formula  symmetry  functional  result
Au3BZr5  P6_3/mcm  r2SCAN meta-GGA  Zr 4d partial density of states at the Fermi level per eV per Zr atom 1.13; Au 5d partial density of states at the Fermi level per eV per Au atom 0.17; B 2p partial density of states at the Fermi level per eV per B atom 0.13
GeLaNRh2  Cmcm  r2SCAN meta-GGA  La 5d partial density of states at the Fermi level per eV per La atom 0.29; La 4f partial density of states at the Fermi level per eV per La atom 0.13; Rh 4d partial density of states at the Fermi level per eV per Rh atom 1.04; Ge 4s partial density of states at the Fermi level per eV per Ge atom 0.059; Ge 4p partial density of states at the Fermi level per eV per Ge atom 0.22; N 2p partial density of states at the Fermi level per eV per N atom 0.61
La6Pd3Rh  P2_1/c  r2SCAN meta-GGA  La 5d partial density of states at the Fermi level per eV per La atom 1.07; La 4f partial density of states at the Fermi level per eV per La atom 0.10; Rh 4d partial density of states at the Fermi level per eV per Rh atom 0.14; Pd 4d partial density of states at the Fermi level per eV per Pd atom 0.089
La8Sb4AsSe3  R-3m  r2SCAN+rVV10  La 5d partial density of states at the Fermi level per eV per La atom 0.58; La 4f partial density of states at the Fermi level per eV per La atom 0.099; Sb 5s partial density of states at the Fermi level per eV per Sb atom 0.002; Sb 5p partial density of states at the Fermi level per eV per Sb atom 0.095; As 4s partial density of states at the Fermi level per eV per As atom 0.002; As 4p partial density of states at the Fermi level per eV per As atom 0.076